DFT results

ordered ZnTe0.5S0.25Se0.25 (Amm2) / PBE+D4+SOC / hole mass (harmonic mean over directions): 0.185 m_e
β-quartz SiO2, applied [0001]–[11-20] shear of +3.6% / vdW-DF2 (remark: doubtful) / hole mass (harmonic mean over directions): 2.362 m_e
ordered Sc0.75In0.25N (R-3m), uniaxial strain ∥ [0001]: +0.8% / DFT (PBEsol) / hole mass (harmonic mean over directions): 0.391 m_e / energy relative to the unstrained cell: 0.760 meV/atom / uniaxial stress, positive in tension: 2.869 GPa
Ba3ZrTi2O9 (Amm2) / DFT (r2SCAN) (remark: doubtful) / hole mass (harmonic mean over directions): 1.453 m_e
ordered Ga0.5Al0.5As (Cm), (001)-plane biaxial strain: +1% / DFT-LDA / hole mass (harmonic mean over directions): 0.150 m_e
Ti2N2O (Cmc21) / DFT-LDA (remark: doubtful) / hole mass (harmonic mean over directions): 1.693 m_e
ScTeCl, sheet, +2% uniaxial strain along a shortest lattice vector / DFT (PBEsol) / hole mass (harmonic mean over directions): 1.520 m_e / energy relative to the unstrained cell: 0.474 meV/atom / uniaxial stress, positive in tension: 0.183 N/m
ordered Hf0.75Zr0.25S1.25Se0.75 (Cm) / r²SCAN+D3(BJ) / hole mass (harmonic mean over directions): 0.304 m_e
La2ScAlO6 (R-3), +1% uniaxial strain along [1-100] / DFT (r2SCAN) / hole mass (harmonic mean over directions): 1.408 m_e
h-BN (P63/mmc), under uniaxial strain of -2.4% in the [1-100] direction, other dimensions fixed / non-SCC DFTB+LJ (tight binding) (remark: doubtful) / hole mass (harmonic mean over directions): 0.907 m_e
B3ScAl2N6 (P31m) / LAK / hole mass (harmonic mean over directions): 1.624 m_e
ordered In0.5Al0.25Ga0.25Sb0.75As0.25 (Cm) / DFT (r2SCAN) / hole mass (harmonic mean over directions): 0.079 m_e
GaAlBN3 (P3m1) / rev-vdW-DF2 / hole mass (harmonic mean over directions): 0.523 m_e
ordered ZnTe0.75Se0.25 (P-43m) / DFT (PBEsol) / hole mass (harmonic mean over directions): 0.182 m_e / shear modulus (Hill average): 24.64 GPa / Young's modulus (Hill average): 64.04 GPa / elastic constant C11: 74.21 GPa / elastic constant C12: 42.72 GPa
Ag4FCl3 (P4/mmm), +1% biaxial strain in the (110) plane, other dimensions held / PBE+D3(BJ) / hole mass (harmonic mean over directions): 0.689 m_e
ordered Sn0.5Ge0.25Si0.25O2 (Pm), (001)-plane biaxial strain: +1.5% / r²SCAN+rVV10 / hole mass (harmonic mean over directions): 1.613 m_e
ordered Ga0.5Al0.5N (Pmn21), (100)-plane biaxial strain: +3% / DFT (PBEsol) / hole mass (harmonic mean over directions): 0.546 m_e / energy relative to the unstrained cell: 23.72 meV/atom / mean in-plane stress, positive in tension: 11.45 GPa
MgCdZnTe3 (P3m1) / PBE+D3(BJ) / hole mass (harmonic mean over directions): 0.232 m_e
ordered In0.5GaAl0.5O3 (Cm) / DFT (PBEsol) (remark: doubtful) / hole mass (harmonic mean over directions): 1.905 m_e
In2GeSiO7 (Cm), -1.5% biaxial strain in the (001) plane / DFT (r2SCAN) (remark: doubtful) / hole mass (harmonic mean over directions): 2.040 m_e
BAlN2 (Cm) / DFT (PBE) / hole mass (harmonic mean over directions): 0.817 m_e
Pb2P2S7 (C2), uniaxial strain ∥ [001]: +1% / DFT (PBEsol) / hole mass (harmonic mean over directions): 1.272 m_e / energy relative to the unstrained cell: 0.173 meV/atom / uniaxial stress, positive in tension: 0.251 GPa
ilmenite-type MnNiO3 / DFT (PBE) (remark: not the ground state; doubtful: the gap is so narrow that the bands may be inverted) / hole mass (harmonic mean over directions): 1.568 m_e
Ga3AlSb4 (Pmm2), +1.5% uniaxial strain along [010], other dimensions held / mBJ / hole mass (harmonic mean over directions): 0.137 m_e
Cs2SiCl2F4 (I4/mmm), (110)-plane biaxial strain: +1% / DFT (PBEsol) / hole mass (harmonic mean over directions): 2.142 m_e / energy relative to the unstrained cell: -0.054 meV/atom / mean in-plane stress, positive in tension: 0.166 GPa
HfZrTi2O8 (C222), +4.5% biaxial strain in the (001) plane, other dimensions held / DFT (PBE) (remark: doubtful) / hole mass (harmonic mean over directions): 3.784 m_e
Hf2ZrGeO8 (Cm), in the unit cell of Hf2TiGeO8 / DFT (PBEsol) (remark: doubtful) / hole mass (harmonic mean over directions): 4.460 m_e
Sn2ZnO3 (Cmm2) / PBE+D3(BJ) / hole mass (harmonic mean over directions): 0.395 m_e
B2NP (P3m1) / DFT (r2SCAN) / hole mass (harmonic mean over directions): 0.316 m_e
TlVC2 (R3m) / revPBE (remark: doubtful: the gap is so narrow that the bands may be inverted) / hole mass (harmonic mean over directions): 0.547 m_e
Bi2STe2 (R3m) / PBEsol+D3(BJ) / hole mass (harmonic mean over directions): 0.152 m_e
GeBiInTe4, two-dimensional structure, ε_biax = -1% in plane / GLLB-SC (remark: doubtful) / hole mass (harmonic mean over directions): 0.340 m_e